Computed values

a mean-field microkinetic model on rev-vdW-DF2 (worse than guessing on published processes) gives three-step thermal ALD of CoSi2 with Co(CH2CHCH2)(CO)3, SiCl4 and H2 pulses, in that order, on CoSi2(110) with mixed Co–Si termination (doses: 10 Pa for 2 s then 100 Pa for 10 s then 100 Pa for 10 s, with 5 s purges) (remark: this model missed its lab check; the model has no sink for the precursor's carbon, so any that stays limits growth; self-limited growth, with solid C favoured) a net per-cycle Co growth at 400 °C of 0.31 atoms/nm² and a net per-cycle Si growth at 400 °C of 0.61 atoms/nm².
a mean-field microkinetic model on RPBE//rev-vdW-DF2 (worse than guessing on published processes) gives the Co(Me-amd)2 + NH3 thermal ALD process for Co on Co(0001) (doses: 10 Pa for 2 s then 100 Pa for 10 s, with 5 s purges, Me-amd: N,N'-dimethylacetamidinate) (remark: this model missed its lab check; the model has no sink for the precursor's carbon, so any that stays limits growth; saturation is unsure, as dense layers rebuild the surface; no growth of Co; that may be false, as this functional puts deposition too far uphill) a net per-cycle Co growth at 100 °C of 0.00 atoms/nm², a net per-cycle Co growth at 200 °C of 0.00 atoms/nm², a net per-cycle Co growth at 300 °C of 0.00 atoms/nm² and a net per-cycle Co growth at 400 °C of 0.00 atoms/nm².